r2SCAN meta-GGA predicts that cubic Ni6Pd2N [Fm-3m, No. 225] has a Fermi-level DOS projected onto Ni 3d orbitals (per eV per Ni atom) of 1.40, a Fermi-level DOS projected onto Pd 4d orbitals (per eV per Pd atom) of 0.65 and a Fermi-level DOS projected onto N 2p orbitals (per eV per N atom) of 0.52.